First-principles data

Within r²SCAN+D3(BJ), InTeBr (space group C2/m) is found to have an E_f of -0.77 eV atom⁻¹.
Mg2ZnCdO4 (space group P1) (P1 order) was studied in PBEsol, where its E_f equals -1.94 eV atom⁻¹.
WIr2Co (space group Ama2) was studied in PBEsol, where its E_f equals -0.27 eV atom⁻¹.
Within PBEsol, GaAl2B2Sb5 (space group R3m) is found to have an E_f of 0.25 eV atom⁻¹.
ordered Sn0.1875Ge0.75Si0.0625 (space group R3m) was studied in r2SCAN, where its E_f equals 0.05 eV atom⁻¹.
Within WC, LuHfNi2Ga4 (space group Amm2) (remark: doubtful: it includes the strain energy of another functional's geometry) is found to have an E_f of -0.62 eV atom⁻¹.
Within HSE06, PbOsF6 (space group R-3m) is found to have an E_f of -2.03 eV atom⁻¹.
BaAg2Ga3 (space group P6/mmm) was studied in PBEsol, where its E_f equals -0.30 eV atom⁻¹.